| Formula | Space group | Case | Method | Remark | Result |
|---|---|---|---|---|---|
| gas-phase dissociative electron attachment e⁻ + InCl2(dmp) → InCl2⁻ + dmp | - | dmp: 3-dimethylaminopropyl | r2SCAN-D4//ωB97X-D3(BJ) | not checked against measurements | thermochemical threshold energy at 0 K 0.04 eV |
| an isolated pair of neutral Sb and Hf atoms | - | lowest electronic state found, relative to the separate atoms | scalar-relativistic MP2 | not checked against measurements; lacks spin-orbit coupling, which matters here | interaction energy (1.1 Å apart) 182.7 eV; interaction energy (1.2 Å apart) 120.3 eV; interaction energy (1.3 Å apart) 79.52 eV; interaction energy (1.4 Å apart) 52.71 eV; interaction energy (1.5 Å apart) 34.76 eV; interaction energy (1.6 Å apart) 22.78 eV |
| O-bound bis(tert-butylimido)(dimethylamido)molybdenum fragment from the reaction of Mo(NtBu)2(NMe2)2 with surface O-H (byproduct HNMe2) on amorphous SiO2 having 4.1 OH per nm² | - | reaction Mo(NtBu)2(NMe2)* + H2 → MoH(NtBu)2* + HNMe2, lateral cell area 1.45 nm², under 10 Pa of gas | transition-state theory on HSE06-D3(BJ)//r2SCAN+rVV10 | not checked against measurements; one patch of a glass that a learned potential made; the slab has a lower form | Arrhenius activation energy of the reaction from the adsorbed state (250 °C) 1.23 eV; log10 of the rate constant of the reaction from the adsorbed state in s⁻¹ (250 °C) -1.6; log10 of the reverse rate constant in s⁻¹ (250 °C) 1.5; Arrhenius activation energy of desorption of the gaseous product (250 °C) 0.80 eV; log10 of the rate constant of desorption of the gaseous product in s⁻¹ (250 °C) 9.7; log10 of the reaction probability per collision (250 °C) -14.1 |
| amorphous HfO2 film on amorphous InGaZn4O7 | - | model's only O atom bonded to two Hf and one Ga in the amorphous HfO2 in a stack | PBEsol on HSE06 geometries | atoms' shifts narrowly missed their lab check; one small model of the interface; includes this model's interface dipole | initial-state O 1s binding-energy shift (relative to the mean line inside the amorphous InGaZn4O7) -0.58 eV |
| amorphous Ga2O3 | - | O atom (of those within 4 Å) whose 1s level changes most at an O vacancy (charge 0) | LAK with a full core hole on r2SCAN geometries | such values missed their lab check; a learned potential made the glass; some sites include a lasting rearrangement of the glass | shift of the centroid of the O K-edge absorption (relative to the same atom without the defect, mean over 17 sites) -0.11 eV; shift of the centroid of the O K-edge absorption (relative to the same atom without the defect, lowest of 17 sites) -0.48 eV; shift of the centroid of the O K-edge absorption (relative to the same atom without the defect, highest of 17 sites) 0.28 eV; scatter (1σ) of the shift of the centroid of the O K-edge absorption (over 17 sites) 0.21 eV; shift of the centroid of the O K-edge absorption (relative to the same atom without the defect, mean over the 12 sites where it's bonded to 3 Ga) -0.07 eV; shift of the centroid of the O K-edge absorption (relative to the same atom without the defect, mean over the 3 sites where it's bonded to 4 Ga) -0.10 eV |
| bulk ZnO (P63mc) in which molybdenum occupies 2.78% of the zinc positions (impurity density 1.2×10²¹ cm⁻³) | - | non-SOC calculation, ordered array of charge-neutral dopants, undoped r2SCAN cell parameters, dopant point group 3m | HSE06 on r2SCAN geometries | this method missed its lab check | optical effective mass along c (undoped host with as many electrons in rigid bands) 0.520 m_e; optical effective mass perpendicular to c (undoped host with as many electrons in rigid bands) 0.540 m_e |
| H2 on F-precovered Ir(111) (13.6 F/nm²) | - | 1.03 nm² of surface per periodic cell | rev-vdW-DF2 | this method missed its lab check on clean surfaces; it binds differently on the clean surface | change in adsorption energy from the clean surface (positive if weaker) -0.81 eV |
| Ba2Cd3Bi4 | Cmce | r²SCAN meta-GGA geometry, axes labelled b, c, a from longest to shortest | r2SCAN+SOC | without dispersion, so weakly bound layers or chains may lie too far apart | mean Fermi velocity 5.47 ×10⁵ m/s |
| B19 AuCd | Pmma | - | r2SCAN+SOC | not checked against measurements | Fermi surface area summed over both spins 32.4 Å⁻²; mean Fermi velocity 14.7 ×10⁵ m/s; density of states at the Fermi level 0.263 states/(eV atom) |
| the gas-phase ion-pair formation e⁻ + TeO → Te⁺ + O⁻ + e⁻ | - | - | CCSD(T)//ωB97X-D3(BJ) | not checked against measurements | thermochemical threshold energy at 0 K 11.14 eV |
| aqueous conversion of [Co(OH)(H2O)5]⁺ (octahedral, quartet) to [Co(OH)(H2O)3]⁺ (tetrahedral, quartet) | - | water gained or lost referenced to the liquid | PBE0-D3(BJ)/SMD//B3LYP-D4 with no outer waters | not checked against measurements | standard Gibbs energy change at 25 °C 6.9 kJ/mol |
| 4H-carborundum | P63mc | boron–fluorine complex (B(Si)–F(i)), 4H polytype, charge 0, Cs symmetry, local vibrational mode: the 3rd highest of 4, in a phonon gap | r2SCAN | its lab check passed, but had no case like this; the structure may be metastable in r2SCAN | harmonic wavenumber 715 cm-1; harmonic wavenumber (¹⁰B in place of ¹¹B at the defect's B) 719 cm-1 |
| bismuth-doped ZrO2 in the polar Pca2_1 phase, Bi on 6.25% of cation sites with compensating V_O on 1.56% of O sites | - | cell and ions relaxed to zero stress, single Zr30Bi2O63 SQS cell | r2SCAN+rVV10 | - | density 6.275 g/cm³; effective polar phonon frequency 297 cm-1 |
| gaseous SnCl3(NSi2H6) | - | name: trichloro(disilylamido)tin | binary-encounter-Bethe (BEB) theory on Hartree-Fock orbitals with an ωB97M-V threshold | not checked against measurements | total electron-impact ionization cross section at 12 eV 0.256 Å²; total electron-impact ionization cross section at 15 eV 2.02 Å²; total electron-impact ionization cross section at 20 eV 7.32 Å²; total electron-impact ionization cross section at 30 eV 14.7 Å²; total electron-impact ionization cross section at 50 eV 20.3 Å²; total electron-impact ionization cross section at 70 eV 21.2 Å² |
| a-In-Ga-O (cation ratio In:Ga = 1:1) | - | O atom (bonded to 1 In and 2 Ga; to 2 In and 2 Ga without the defect; 3.35 Å from the defect) at interstitial H (charge +1; as a hydroxyl; nearest metals In at 2.7 Å, In at 2.7 Å, Ga at 2.8 Å, In at 2.8 Å and In at 2.9 Å) | r2SCAN | such values missed their lab check; a learned potential made the glass; includes a lasting rearrangement of the glass | quadrupole coupling C_Q of ¹⁷O 4.10 MHz; field-gradient asymmetry η 0.88 |
| ZrGeSb | P4/nmm | r2SCAN-optimized geometry | PBEsol | - | mean Fermi velocity 7.02 ×10⁵ m/s |